First-principles data

crystal & space group & case & method & strain along the (0001) plane normal [%] \\
\hline
CuO & P63/mmc & +1% biaxial strain in the (0001) plane & PBE+D3(BJ) & -1.432 \\
wurtzite GaN & P6$_3$mc & (0001) biaxial strain, ε = +2% & PBE & -0.887 \\
Ga$_7$P$_4$As$_3$ & R3 & (0001) biaxial strain, ε = +0.5% & PBEsol & -0.231 \\
GaBP$_2$ & R3m & (0001) biaxial strain, ε = -1.5% & r2SCAN & 0.494 \\
Sn$_2$Si$_4$C$_5$Ge & P3m1 & (0001) biaxial strain, ε = +3% & PBE & -0.957 \\
CdCl2-type NiCl$_2$ & - & (0001) biaxial strain, ε = -3% & PBE+D3(BJ) & 2.042 \\
AlGaNP & P3m1 & (0001) biaxial strain, ε = +2% & PBEsol & -1.111 \\
AlBNP & P$\bar{6}$m2 & (0001) biaxial strain, ε = -0.8% & PBE+D3(BJ) & 0.204 \\
VBiSe$_4$ & P$\bar{6}$m2 & (0001) biaxial strain, ε = +1.5% & PBE+D3(BJ) & -1.364 \\
VTi$_6$C$_2$N$_5$ & R3m & (0001) biaxial strain, ε = +0.5% & PBEsol & -0.318 \\
WC-type NbN & P$\bar{6}$m2 & (0001) biaxial strain, ε = +1% & PBE & -0.334 \\
InGaO3 & R-3 & -0.8% biaxial strain in the (0001) plane & PBEsol & 0.727 \\
Au3Cu3Sn2 & P-6m2 & -1% biaxial strain in the (0001) plane & r2SCAN & 1.199 \\
Sn$_6$CuAg$_5$ & P$\bar{3}$m1 & (0001) biaxial strain, ε = -1% & LDA & 0.714 \\
Nb$_5$N$_6$ & P6$_3$/mcm & (0001) biaxial strain, ε = -3% & r2SCAN & 1.793 \\
ZnMgTe$_2$ & P3m1 & (0001) biaxial strain, ε = -0.8% & PBEsol & 0.554 \\
AlIn$_5$N$_6$ & P3m1 & (0001) biaxial strain, ε = +0.75% & PBE & -0.513 \\
Sn$_3$TiS$_8$ & R$\bar{3}$m & (0001) biaxial strain, ε = +1.5% & PBEsol & -0.740 \\
Ga$_2$In$_3$P$_5$ & R3m & (0001) biaxial strain, ε = -1.5% & PBEsol & 0.820 \\
In4PSb3 & P3m1 & -0.8% biaxial strain in the (0001) plane & PBEsol & 0.458 \\
MoWS$_4$ & P$\bar{6}$m2 & (0001) biaxial strain, ε = +3% & PBE+D3(BJ) & -0.958 \\
SnPb$_4$Se$_4$Te & R3m & (0001) biaxial strain, ε = -2.25% & rev-vdW-DF2 & 2.389 \\
Ga$_3$AlB$_4$N$_4$P$_4$ & P$\bar{6}$m2 & (0001) biaxial strain, ε = +1% & PBE+D3(BJ) & -0.026 \\
pyrargyrite Ag$_3$SbS$_3$ & R3c & (0001) biaxial strain, ε = -1.6% & PBEsol & 2.780 \\
ZnCdSSe & P3m1 & (0001) biaxial strain, ε = -2% & PBEsol & 1.460 \\
AlAgCo & P3m1 & (0001) biaxial strain, ε = +0.8% & PBE & -0.682 \\
Al2PAs & R3m & +1.5% biaxial strain in the (0001) plane & PBE & -0.726 \\
Rb4PtPdC4 & P-3m1 & +3% biaxial strain in the (0001) plane & PBEsol & -0.175 \\
Mo$_6$W & R$\bar{3}$ & (0001) biaxial strain, ε = -2% & PBEsol & 2.143 \\
Ti$_3$Hf$_2$N$_5$ & R$\bar{3}$m & (0001) biaxial strain, ε = +2% & PBE & -1.432 \\
Al$_{10}$CoTa & R$\bar{3}$ & (0001) biaxial strain, ε = -1.6% & PBEsol & 0.883 \\
Bi6TeSe5 & P3m1 & -1% biaxial strain in the (0001) plane & PBE+D3(BJ) & 1.194 \\